Calculated properties

HSE06 on r2SCAN geometries gives an O atom (bonded to 1 In and 2 Ga; to 1 In, 2 Ga and 1 Zn without the defect; 2.62 Å from the defect) at an O vacancy with one H 6.0 Å away (charge -1; as H on metal; the missing O was bonded to 1 In and 2 Ga; the metals nearest to the vacant site are In at 2.0 Å, Zn at 2.3 Å, Ga at 2.5 Å, Ga at 3.0 Å and In at 3.1 Å) in amorphous In-Ga-Zn oxide (In:Ga:Zn = 2:3:1) (remark: such values missed their lab check; a learned potential made the glass; it may ionize in a larger cell; metals trap two of the electrons, and in HSE06 such forms are almost never as stable as charge +1) a nuclear quadrupole coupling constant C_Q of ¹⁷O of 4.25 MHz.

r²SCAN predicts that an O atom (bonded to 1 Ga and 3 Zn; 3.00 Å from the defect) at an O vacancy (charge 0; the missing O was bonded to 2 In and 1 Ga; nearest metals In at 1.6 Å, Ga at 1.7 Å, In at 2.4 Å, Zn at 3.3 Å and In at 3.6 Å) in amorphous phase of In-Ga-Zn-O with 5:1:6 cation stoichiometry (remark: such values missed their lab check; a learned potential made the glass; it may ionize in a larger cell; the sign means little, as η is near 1) has a nuclear quadrupole coupling constant C_Q of ¹⁷O of -2.53 MHz and an asymmetry parameter η of the electric field gradient tensor of 0.99.

r²SCAN predicts that an O atom (bonded to 2 In and 1 Zn; 3.34 Å from the defect) at an O vacancy holding one H (charge -1; as H on metal; the missing O was bonded to 4 In; nearest metals In at 1.7 Å, In at 2.4 Å, In at 2.5 Å, In at 2.5 Å and Zn at 2.8 Å) in a-In-Zn-O (cation ratio In:Zn = 2:1) (remark: such values missed their lab check; a learned potential made the glass; it may ionize in a larger cell; metals trap two of the electrons, and in HSE06 such forms are almost never as stable as charge +1; includes a lasting rearrangement of the glass) has a nuclear quadrupole coupling constant C_Q of ¹⁷O of 4.43 MHz and an asymmetry parameter η of the electric field gradient tensor of 0.38.

r²SCAN predicts that an O atom (bonded to 3 Ga; 2.87 Å from the defect) at an O vacancy (charge +2; the missing O was bonded to 3 Ga; nearest metals Ga at 1.9 Å, Ga at 2.2 Å, Ga at 2.9 Å, Ga at 3.0 Å and Ga at 3.2 Å) in Ga2O3 in the amorphous state (remark: such values missed their lab check; a learned potential made the glass; includes a lasting rearrangement of the glass) has a nuclear quadrupole coupling constant C_Q of ¹⁷O of 6.61 MHz and an asymmetry parameter η of the electric field gradient tensor of 0.22.

HSE06 on r2SCAN geometries predicts that an O atom (bonded to 1 In and 2 Ga; 3.91 Å from the defect) at interstitial H (charge -1; as H on metal; nearest metals Ga at 1.6 Å, In at 2.1 Å, In at 2.6 Å, In at 3.2 Å and In at 3.5 Å) in a-In-Ga-O (cation ratio In:Ga = 2:1) (remark: such values missed their lab check; a learned potential made the glass; usually not the lowest form at this charge) has a nuclear quadrupole coupling constant C_Q of ¹⁷O of 3.92 MHz.

r²SCAN predicts that an O atom (bonded to 1 In and 2 Ga; 3.42 Å from the defect) at an O vacancy (charge 0; the missing O was bonded to 1 In and 2 Ga; nearest metals In at 1.6 Å, Ga at 1.7 Å, Ga at 2.4 Å, Ga at 3.2 Å and Ga at 3.7 Å) in amorphous In-Ga oxide (In:Ga = 1:2) (remark: such values missed their lab check; a learned potential made the glass) has a nuclear quadrupole coupling constant C_Q of ¹⁷O of 4.61 MHz and an asymmetry parameter η of the electric field gradient tensor of 0.14.

HSE06 on r2SCAN geometries gives an O atom (bonded to 4 In; 3.33 Å from the defect) at an O vacancy (charge 0; the missing O was bonded to 3 In; nearest metals In at 1.7 Å, In at 1.8 Å, In at 2.1 Å, In at 3.5 Å and In at 3.8 Å) in amorphous In-Zn oxide (In:Zn = 5:1) (remark: such values missed their lab check; a learned potential made the glass; it may ionize in a larger cell) a nuclear quadrupole coupling constant C_Q of ¹⁷O of -2.56 MHz.

r²SCAN gives an O atom (bonded to 1 In, 2 Ga and 1 Zn; 3.13 Å from the defect) at an O vacancy holding one H (charge -1; as H on metal; the missing O was bonded to 2 Ga and 1 Zn; nearest metals Ga at 1.5 Å, Ga at 1.5 Å, Zn at 2.0 Å, Zn at 3.8 Å and In at 3.8 Å) in InGaZnO4 in the amorphous state (remark: such values missed their lab check; a learned potential made the glass; metals trap two of the electrons, and in HSE06 such forms are almost never as stable as charge +1) a nuclear quadrupole coupling constant C_Q of ¹⁷O of 2.21 MHz and an asymmetry parameter η of the electric field gradient tensor of 0.42.

r²SCAN predicts that an O atom (bonded to 1 Ga and 3 Zn; to 1 Ga and 2 Zn without the defect; 3.41 Å from the defect) at interstitial H (charge -1; as H on metal; nearest metals Zn at 1.6 Å, Zn at 1.6 Å, Ga at 3.0 Å, Zn at 3.5 Å and Zn at 3.6 Å) in a-Ga-Zn-O (cation ratio Ga:Zn = 1:2) (remark: such values missed their lab check; a learned potential made the glass; usually not the lowest form at this charge; includes a lasting rearrangement of the glass) has a nuclear quadrupole coupling constant C_Q of ¹⁷O of 5.37 MHz and an asymmetry parameter η of the electric field gradient tensor of 0.65.

r²SCAN gives an O atom (bonded to 1 In and 2 Ga; 3.93 Å from the defect) at interstitial H (charge +1; as a hydroxyl; nearest metals Ga at 2.3 Å, Zn at 2.4 Å, Zn at 2.4 Å, Ga at 2.7 Å and Ga at 3.0 Å) in amorphous In-Ga-Zn oxide (In:Ga:Zn = 1:4:1) (remark: such values missed their lab check; a learned potential made the glass) a nuclear quadrupole coupling constant C_Q of ¹⁷O of 4.83 MHz and an asymmetry parameter η of the electric field gradient tensor of 0.60.

r²SCAN gives an O atom (bonded to 3 In and 1 Zn; 3.46 Å from the defect) at interstitial H (charge -1; as a hydroxyl; nearest metals Zn at 2.4 Å, Zn at 2.5 Å, In at 2.7 Å, In at 2.9 Å and In at 3.0 Å) in amorphous phase of In-Ga-Zn-O with 2:1:2 cation stoichiometry (remark: such values missed their lab check; a learned potential made the glass; it may ionize in a larger cell; metals trap two of the electrons, and in HSE06 such forms are almost never as stable as charge +1; includes a lasting rearrangement of the glass; the sign means little, as η is near 1) a nuclear quadrupole coupling constant C_Q of ¹⁷O of -2.72 MHz and an asymmetry parameter η of the electric field gradient tensor of 0.96.

LAK on r2SCAN geometries predicts that an O atom (bonded to 4 In; 2.69 Å from the defect) at interstitial H (charge -1; as H on metal; nearest metals In at 2.0 Å, In at 2.1 Å, In at 2.4 Å, In at 2.8 Å and In at 3.3 Å) in In2O3 in the amorphous state (remark: such values missed their lab check; a learned potential made the glass; usually not the lowest form at this charge) has a nuclear quadrupole coupling constant C_Q of ¹⁷O of 3.22 MHz.

r²SCAN gives an O atom (bonded to 2 In and 2 Zn; 3.79 Å from the defect) at interstitial H (charge -1; as H on metal; nearest metals Zn at 1.7 Å, Zn at 1.8 Å, Zn at 2.8 Å, Zn at 3.1 Å and In at 3.5 Å) in a-In-Zn-O (cation ratio In:Zn = 1:1) (remark: such values missed their lab check; a learned potential made the glass; usually not the lowest form at this charge) a nuclear quadrupole coupling constant C_Q of ¹⁷O of 2.68 MHz and an asymmetry parameter η of the electric field gradient tensor of 0.39.

LAK on r2SCAN geometries gives an O atom (bonded to 1 In and 3 Zn at 1.96 to 2.10 Å) in amorphous In-Zn oxide (In:Zn = 1:3) (defect-free, quenched sample 5) (remark: such values missed their lab check; a learned potential made the glass) a nuclear quadrupole coupling constant C_Q of ¹⁷O of 3.00 MHz.

HSE06 on r2SCAN geometries predicts that an O atom (bonded to 4 In; 2.76 Å from the defect) (the higher in coupling of 2 such) at an O vacancy holding one H (charge +1; as H on metal; the missing O was bonded to 4 In; nearest metals In at 2.0 Å, In at 2.2 Å, In at 2.4 Å, In at 2.6 Å and In at 3.3 Å) in amorphous In-Ga oxide (In:Ga = 3:1) (remark: such values missed their lab check; a learned potential made the glass) has a nuclear quadrupole coupling constant C_Q of ¹⁷O of 3.77 MHz.

LAK on r2SCAN geometries predicts that an O atom (bonded to 3 Ga; 3.85 Å from the defect) at interstitial H (charge -1; as a hydroxyl; nearest metals Ga at 2.4 Å, Zn at 2.6 Å, Zn at 2.7 Å, Zn at 2.8 Å and Zn at 2.8 Å) in a-Ga-Zn-O (cation ratio Ga:Zn = 1:5) (remark: such values missed their lab check; a learned potential made the glass; metals trap two of the electrons, and in HSE06 such forms are almost never as stable as charge +1; includes a lasting rearrangement of the glass) has a nuclear quadrupole coupling constant C_Q of ¹⁷O of 5.67 MHz.

LAK on r2SCAN geometries predicts that an O atom (of a hydroxyl; neighbours Zn at 2.05 Å (which has 4 O), In at 2.20 Å (6 O), In at 2.50 Å (6 O); H at 0.970 Å; 0.97 Å from the defect) at interstitial H (charge +1; as a hydroxyl; nearest metals Zn at 2.4 Å, In at 2.5 Å, Zn at 2.7 Å, In at 2.7 Å and Ga at 3.0 Å) in amorphous phase of In-Ga-Zn-O with 2:1:3 cation stoichiometry (remark: such values missed their lab check; a learned potential made the glass; includes a lasting rearrangement of the glass) has a nuclear quadrupole coupling constant C_Q of ¹⁷O of -6.51 MHz and an asymmetry parameter η of the electric field gradient tensor of 0.19.

r²SCAN gives an O atom (bonded to 4 In; 2.95 Å from the defect) at an O vacancy (charge +2; the missing O was bonded to 2 In, 1 Ga and 1 Zn; nearest metals In at 2.0 Å, Ga at 2.1 Å, In at 2.6 Å, Zn at 2.8 Å and Zn at 3.2 Å) in amorphous phase of In-Ga-Zn-O with 3:1:2 cation stoichiometry (remark: such values missed their lab check; a learned potential made the glass; includes a lasting rearrangement of the glass) a nuclear quadrupole coupling constant C_Q of ¹⁷O of 3.08 MHz and an asymmetry parameter η of the electric field gradient tensor of 0.71.

r²SCAN predicts that an O atom (bonded to 2 In and 1 Zn; 3.33 Å from the defect) at interstitial H (charge -1; as a hydroxyl; nearest metals Zn at 2.4 Å, Zn at 2.5 Å, In at 2.9 Å, Zn at 3.0 Å and In at 3.1 Å) in amorphous In-Zn oxide (In:Zn = 1:2) (remark: such values missed their lab check; a learned potential made the glass; it may ionize in a larger cell; metals trap two of the electrons, and in HSE06 such forms are almost never as stable as charge +1; includes a lasting rearrangement of the glass) has a nuclear quadrupole coupling constant C_Q of ¹⁷O of 1.38 MHz and an asymmetry parameter η of the electric field gradient tensor of 0.63.

LAK on r2SCAN geometries gives an O atom (bonded to 3 In; 3.15 Å from the defect) at an O vacancy (charge 0; the missing O was bonded to 2 In and 1 Zn; nearest metals In at 1.8 Å, Zn at 2.0 Å, In at 2.1 Å, In at 3.5 Å and Ga at 3.5 Å) in amorphous phase of In-Ga-Zn-O with 4:2:3 cation stoichiometry (remark: such values missed their lab check; a learned potential made the glass; the sign means little, as η is near 1) a nuclear quadrupole coupling constant C_Q of ¹⁷O of 3.13 MHz.

LAK on r2SCAN geometries predicts that an O atom (bonded to 1 In and 3 Zn; 3.43 Å from the defect) at two interstitial H from a split H2 (charge 0; as one H on metal and a hydroxyl; the metals nearest to either H are Zn at 1.7 Å, Zn at 1.8 Å, Ga at 2.3 Å, Zn at 2.5 Å and In at 2.7 Å) in amorphous In-Ga-Zn oxide (In:Ga:Zn = 1:3:6) (remark: such values missed their lab check; a learned potential made the glass; the sign means little, as η is near 1) has a nuclear quadrupole coupling constant C_Q of ¹⁷O of -1.57 MHz.

LAK on r2SCAN geometries gives an O atom (bonded to 2 In and 2 Zn; 2.54 Å from the defect) at an O vacancy (charge +2; the missing O was bonded to 2 In and 2 Zn; nearest metals Zn at 2.2 Å, Zn at 2.2 Å, Ga at 2.7 Å, In at 2.8 Å and In at 2.9 Å) in amorphous phase of In-Ga-Zn-O with 1:1:4 cation stoichiometry (remark: such values missed their lab check; a learned potential made the glass) a nuclear quadrupole coupling constant C_Q of ¹⁷O of -3.04 MHz.

LAK on r2SCAN geometries gives an O atom (bonded to 1 Ga and 2 Zn; 3.05 Å from the defect) at interstitial H (charge +1; as a hydroxyl; nearest metals Ga at 2.3 Å, Ga at 2.5 Å, Zn at 2.6 Å, Ga at 2.6 Å and Zn at 3.1 Å) in a-Ga-Zn-O (cation ratio Ga:Zn = 5:1) (remark: such values missed their lab check; a learned potential made the glass) a nuclear quadrupole coupling constant C_Q of ¹⁷O of 5.63 MHz.

LAK on r2SCAN geometries gives an O atom (bonded to 2 In, 1 Ga and 1 Zn; 3.97 Å from the defect) at interstitial H (charge -1; as a hydroxyl; nearest metals In at 2.6 Å, In at 2.6 Å, Ga at 2.7 Å, In at 2.7 Å and Ga at 3.0 Å) in amorphous phase of In-Ga-Zn-O with 3:2:1 cation stoichiometry (remark: such values missed their lab check; a learned potential made the glass; it may ionize in a larger cell; metals trap two of the electrons, and in HSE06 such forms are almost never as stable as charge +1; the sign means little, as η is near 1) a nuclear quadrupole coupling constant C_Q of ¹⁷O of -3.19 MHz.

LAK on r2SCAN geometries gives an O atom (bonded to 3 Ga; 2.88 Å from the defect) at an O vacancy (charge 0; the missing O was bonded to 2 Ga and 1 Zn; nearest metals Ga at 1.4 Å, Ga at 1.6 Å, Zn at 2.4 Å, Ga at 3.1 Å and Ga at 3.3 Å) in a-Ga-Zn-O (cation ratio Ga:Zn = 2:1) (remark: such values missed their lab check; a learned potential made the glass) a nuclear quadrupole coupling constant C_Q of ¹⁷O of 5.73 MHz.

HSE06 on r2SCAN geometries predicts that an O atom (neighbours Ga at 1.81 Å (which has 4 O), Zn at 1.99 Å (4 O), In at 2.17 Å (5 O); 2.47 Å from the defect) at an O vacancy (charge +2; the missing O was bonded to 2 In, 1 Ga and 1 Zn; nearest metals Zn at 2.3 Å, In at 2.5 Å, In at 2.7 Å, Ga at 2.9 Å and In at 3.1 Å) in amorphous In-Ga-Zn oxide (In:Ga:Zn = 3:1:1) (remark: such values missed their lab check; a learned potential made the glass) has a nuclear quadrupole coupling constant C_Q of ¹⁷O of -4.19 MHz and an asymmetry parameter η of the electric field gradient tensor of 0.75.

r²SCAN predicts that an O atom (neighbours Ga at 1.84 Å (which has 5 O), Ga at 1.88 Å (4 O), Ga at 2.05 Å (4 O); 2.45 Å from the defect) at an O vacancy with one H 2.2 Å away (charge -1; as H on metal; the missing O was bonded to 3 Ga; the metals nearest to the vacant site are Ga at 1.5 Å, Ga at 1.6 Å, Ga at 2.2 Å, In at 3.2 Å and Ga at 3.4 Å) in a-In-Ga-O (cation ratio In:Ga = 1:5) (remark: such values missed their lab check; a learned potential made the glass; metals trap two of the electrons, and in HSE06 such forms are almost never as stable as charge +1) has a nuclear quadrupole coupling constant C_Q of ¹⁷O of 5.96 MHz and an asymmetry parameter η of the electric field gradient tensor of 0.64.

LAK on r2SCAN geometries gives an O atom (bonded to 2 Ga and 1 Zn; to 1 In, 2 Ga and 1 Zn without the defect; 3.04 Å from the defect) at interstitial H (charge +1; as a hydroxyl; nearest metals Zn at 2.2 Å, Zn at 2.4 Å, In at 2.6 Å, Zn at 2.6 Å and Ga at 2.9 Å) in amorphous phase of In-Ga-Zn-O with 1:3:2 cation stoichiometry (remark: such values missed their lab check; a learned potential made the glass) a nuclear quadrupole coupling constant C_Q of ¹⁷O of 3.69 MHz.

HSE06 on r2SCAN geometries gives an O atom (bonded to 1 In, 1 Ga and 1 Zn; 3.13 Å from the defect) at an O vacancy (charge 0; the missing O was bonded to 1 Ga and 3 Zn; nearest metals Ga at 1.4 Å, Zn at 1.7 Å, Zn at 1.7 Å, Zn at 2.3 Å and Zn at 3.3 Å) in amorphous In-Ga-Zn oxide (In:Ga:Zn = 1:1:2) (remark: such values missed their lab check; a learned potential made the glass) a nuclear quadrupole coupling constant C_Q of ¹⁷O of 4.29 MHz.

LAK on r2SCAN geometries gives an O atom (bonded to 1 In, 1 Ga and 1 Zn at 1.84 to 2.08 Å) in amorphous phase of In-Ga-Zn-O with 1:2:1 cation stoichiometry (defect-free, quenched sample 7) (remark: such values missed their lab check; a learned potential made the glass) a nuclear quadrupole coupling constant C_Q of ¹⁷O of 3.65 MHz.

r2SCAN with semicore states predicts that an O atom (bonded to 1 Ga and 3 Zn at 1.87 to 2.11 Å) in a-Ga-Zn-O (cation ratio Ga:Zn = 1:1) (defect-free, quenched sample 7) (remark: such values missed their lab check; a learned potential made the glass) has a nuclear quadrupole coupling constant C_Q of ¹⁷O of 2.34 MHz.